## GST124 (R3m), 2D sheet, 1L
DFT (LDA) results
remark: doubtful
E_vac − E_CBM: 4.48 eV

## corundum-type indium sesquioxide (0001), 7.3 Å thin film
HSE06@PBE results
E_vac − E_CBM: 4.67 eV
observed: In2O3 (Ia-3): electron affinity 4.45 eV

## rock-salt BaS (Fm-3m), (001) surface, 9.6 Å film
DFT (r2SCAN) results
E_vac − E_CBM: 1.85 eV
observed: BaS (cubic, Fm-3m): electron affinity 0.84 eV (800 K)

## tin(II) sulfide (010) (Pnma), 4.0 Å thin film
WC results
E_vac − E_CBM: 3.85 eV
observed: SnS (Pnma): electron affinity 3.65 eV (single crystal, 300 K, XPS and IPES)